First-principles data

compound & space group & theory & remark & formation enthalpy [eV per atom] \\
\hline
rhombohedral MgNi2Cu3 & R-3m, rhombohedral & MACE-MPA-0 (machine-learned potential) & - & -0.02 \\
MgRh2Al & P4/mmm & PET-OMAD-S (machine-learned potential) & - & -0.82 \\
Nb2Se3 & P3m1 & DFT (r2SCAN) & doubtful: it includes the strain energy of another functional's geometry & -0.93 \\
Ag8Al & I4/mmm & LAK & doubtful: it includes the strain energy of another functional's geometry & 0.08 \\
monoclinic CaGa4O7 & C2/c, monoclinic & r2SCAN+rVV10 & - & -2.34 \\
trigonal MgLaNi2Ga2 & P-3m1, trigonal & DFT (r2SCAN) & - & -0.49 \\
orthorhombic Gd3Pd3Cd2Sn & Amm2, orthorhombic & DFT (PBEsol) & - & -0.78 \\
monoclinic RhTeBr & P21/m, monoclinic & rVV10 & - & -0.52 \\